DFT results

Formula & Symmetry & System & Functional & Remark & Result \\
\hline
Cd$_{3}$Se$_{3}$TeZn & Cm & - & Stillinger-Weber (force field) & without LO-TO splitting & top zone-centre optical mode 298 cm^-1 \\
LaSbSe$_{6}$Sn & P312 & - & MACE-MPA-0 (machine-learned potential) & - & C44 14.08 GPa; Hill-averaged Poisson ratio 0.410; aggregate compressional wave velocity V$_{P}$ 3.327 km s⁻¹; speed of sound (shear waves, polycrystal) 1.300 km s⁻¹; Θ$_{D}$ (elastic) 142.1 K \\
AsAu$_{2}$CuTe$_{4}$ & I$\bar{4}$2m & - & HSE06 & - & calculated band gap 0.00 eV \\
Al$_{2}$AsIn$_{4}$Sb$_{5}$ & P3m1 & - & HSE06 & - & calculated band gap 0.30 eV \\
BCuMgRh$_{2}$ & P4/mmm & - & PBEsol & - & intrinsic resistivity at 300 K 21.1 uOhm cm \\
AgLaMo$_{2}$O$_{8}$ & I$\bar{4}$ & at a pressure of 10 GPa & HSE06 & - & calculated band gap 3.55 eV \\
AsIn$_{6}$NP$_{4}$ & P3m1 & at a pressure of 2 GPa & PET-OMat-S (machine-learned potential) & - & mean atomic volume 24.4 Å³ per atom \\
CaInN$_{3}$Sr$_{2}$ & P4/mmm & - & SevenNet-l3i5 (machine-learned potential) & without LO-TO splitting & top zone-centre optical mode 599 cm^-1 \\